First-principles data

orthorhombic La$_2$SbSe$_5$ [Pbam] by r2SCAN+rVV10 → DOS(E$_F$) (with SOC) 0.28 per eV per atom
triclinic RbSeBr$_3$ [P1] by r2SCAN+rVV10 → computed bandgap 2.0 eV
monoclinic AgInGa$_2$ [P2$_1$/m] by r²SCAN → absorption cross section per particle volume (C$_{abs}$/V) for a small sphere immersed in water, 400 to 700 nm 7.9 μm²/μm³, absorption cross section per particle volume (C$_{abs}$/V) for a small sphere immersed in water, 700 to 1350 nm 2.5 μm²/μm³
Zr4AlC2S [P-6m2] by r²SCAN → product of resistivity and electron mean free path along the least favourable axis 65.9 ×10⁻¹⁶ Ω m²